{"compound": "dissociative electron attachment to gas-phase Si(CF3)F yielding Si(CF3)⁻ + F", "method": "ωB97M-V//ωB97X-D3(BJ)", "remark": "not checked against measurements", "thermochemical threshold energy at 0 K [eV]": 4.57}
{"compound": "two-atom system of uncharged Se and Pd in free space", "system": "lowest electronic state found, relative to the separated-atom limit", "method": "scalar-relativistic Hartree-Fock", "remark": "not checked against measurements", "interaction energy (1.4 Å apart) [eV]": 26.50, "interaction energy (1.5 Å apart) [eV]": 16.29, "interaction energy (1.6 Å apart) [eV]": 9.747, "interaction energy (1.8 Å apart) [eV]": 2.914, "interaction energy (2 Å apart) [eV]": 0.325}
{"compound": "a free-standing (110) film of 3 cation layers cut from zinc blende (F-43m) GaN", "system": "indexed on a 4.5 × 4.5 × 4.5 Å cell, bare", "method": "HSE06 on r2SCAN+rVV10 geometries", "remark": "not checked against measurements; the k-mesh can miss a band edge", "electron affinity (from the bulk band edge, mean of both faces) [eV]": 3.39}
{"compound": "α-cristobalite SiO2(101) surface with 4.9 single silanol groups per nm²", "system": "band of the Si-O stretch of OH bonded to Si (mixed with the bend of OH bonded to Si; motion of the slab's own bonds; 4 modes per cell) at the reacting site before the step O-H* + SiH2I2 → O-SiH2I* + HI, 1.6 nm² supercell", "method": "r2SCAN+rVV10", "remark": "not checked against measurements", "infrared intensity (per cell, field normal to the surface) [km/mol]": 370}
{"compound": "gas-phase NH3⁺ formation via e⁻ + HfF3(NH3) → HfF3 + NH3⁺ + 2e⁻", "method": "ωB97M-V//ωB97X-D3(BJ)", "remark": "not checked against measurements", "thermochemical threshold energy at 0 K [eV]": 11.02}
{"compound": "Ir_2 on clean β-Si3N4(0001)", "system": "lowest-energy structure found, unreacted with the surface", "method": "rev-vdW-DF2", "remark": "the same calculation in r2SCAN+rVV10 missed its lab check; the surface is metastable, as it has a lower form", "binding energy per atom against isolated adatoms (positive if bound) [eV]": 0.40, "energy to detach one atom as an isolated adatom [eV]": 0.80, "energy per atom relative to the bulk metal [eV]": 1.09, "binding energy per atom against free atoms (positive if bound) [eV]": 6.62}
{"compound": "two-atom system of uncharged Cr and Sn in free space", "system": "vs. E_cm, classical scattering on the repulsive part of V(r), lowest state found", "method": "scalar-relativistic Hartree-Fock", "remark": "not checked against measurements", "momentum-transfer cross section (at 100 eV) [Å²]": 4.67, "momentum-transfer cross section (at 300 eV) [Å²]": 2.81, "momentum-transfer cross section (at 1000 eV) [Å²]": 1.45, "momentum-transfer cross section (at 3000 eV) [Å²]": 0.760}
{"compound": "Hf2Ge", "space_group": "I4/mcm", "system": "at the r2SCAN equilibrium geometry", "method": "PBEsol", "mean Fermi velocity [×10⁵ m/s]": 5.25}
{"compound": "polar orthorhombic (Pca21) HfO2 with Lu on 6.25% of the cation sites and Nb on 6.25% of the cation sites", "system": "stress-free, one quasi-random Hf28Lu2Nb2O64 cell, single domain, axis 1 the long one and 3 along the polarization as counted from fluorite", "method": "r2SCAN+rVV10", "remark": "not checked against measurements", "piezoelectric constant d33 [pm/V]": -2.0, "piezoelectric constant d31 [pm/V]": -3.0, "piezoelectric constant d32 [pm/V]": -1.9, "piezoelectric constant d15 [pm/V]": -2.5, "piezoelectric constant d24 [pm/V]": 7.2, "piezoelectric constant d33,f of a clamped film (along c) [pm/V]": -3.54}
{"compound": "Ta", "space_group": "P42/mnm", "system": "Si migration by the interstitial mechanism", "method": "r2SCAN", "Bader charge of Si (in the lowest state) [e]": -1.39, "magnetic moment of Si (in the lowest state) [μB]": 0.0, "relaxation volume (in the lowest state) [Å³]": 15.2, "shortest Si-Ta distance (in the lowest state) [Å]": 2.49}
{"compound": "layer of SiH3 adsorbed on the silicon-terminated (210) face of HfSi (indexed with b < c < a)", "system": "1.07 nm² surface supercell", "method": "rev-vdW-DF2", "remark": "not checked against measurements", "mean formation energy per adsorbate (6.5 per nm², against SiH4(g) and H2(g)) [eV]": -0.69, "mean formation energy per adsorbate (8.4 per nm², against SiH4(g) and H2(g)) [eV]": -0.36}
{"compound": "amorphous Al2O3 with a surface fluorine density of 7.2 nm⁻²", "system": "Al atom (bonded to 2 C, and to F of the surface) of intact adsorbed AlMe3, θ = 0.90 nm⁻²", "method": "r2SCAN on r2SCAN+rVV10 geometries", "remark": "one small patch, and a learned potential made the glass; the surface is metastable, as it has a lower form; partly dissociated, with a bond stretched by over 18%; at best metastable, as a reacted form is lower; a bond of the surface opens", "Bader charge of Al (ground state) [e]": 2.32, "Bader charge of Al (with the core hole, counting its charge) [e]": 2.36, "adsorbate's gain of Bader electrons with the core hole (which overstates the charge transfer)": 0.13}
{"compound": "the reaction (Cp)* → CHCHCHCHCH* on Ir(111)", "method": "optB88-vdW//rev-vdW-DF2", "remark": "not checked against measurements", "reaction energy (each species adsorbed separately) [eV]": 0.15}
{"compound": "In-Ga-Zn oxide (amorphous, 3:1:2 metal atomic ratio)", "system": "O atom (bonded to 1 In and 3 Zn; 3.79 Å from the defect) at an O vacancy holding one H (charge +1; as H on metal; the missing O was bonded to 2 In and 1 Ga; nearest metals In at 2.0 Å, In at 2.4 Å, Ga at 2.4 Å, Ga at 3.2 Å and Zn at 3.5 Å)", "method": "LAK on r2SCAN geometries", "remark": "such values missed their lab check; a learned potential made the glass", "quadrupole coupling C_Q of ¹⁷O [MHz]": 2.94}
{"compound": "Au5Rb", "space_group": "P6/mmm", "system": "at the r2SCAN equilibrium geometry", "method": "PBEsol + Boltzmann transport with a constant mean free path", "remark": "the same calculation in r2SCAN missed its lab check; a component's sign depends on the scattering that is assumed", "ordinary weak-field Hall coefficient at 295 K (negative if electron-like) (field along a) [×10⁻¹⁰ m³/C]": -1.02, "ordinary weak-field Hall coefficient at 295 K (negative if electron-like) (field along c) [×10⁻¹⁰ m³/C]": -3.33, "ordinary weak-field Hall coefficient at 295 K (negative if electron-like) (averaged over directions) [×10⁻¹⁰ m³/C]": -1.79}
{"compound": "HfO2/SiO2/Si0.75Ge0.25(001) (channel strained to Si)", "system": "Si atom (bonded to 4 O at 1.60 to 1.64 Å; 3.0 Å into the amorphous SiO2 from the Si0.75Ge0.25/SiO2 interface at the channel's upper face) in a stack", "method": "r2SCAN ΔSCF on HSE06 geometries", "remark": "atoms' shifts narrowly missed their lab check; one small model of the interface; the alloy is an ordered stand-in; the frozen core made Si's shifts 12% too large in test molecules; includes this model's interface dipole", "core-level Si 2p binding-energy shift (relative to the mean line inside the Si0.75Ge0.25) [eV]": 4.06}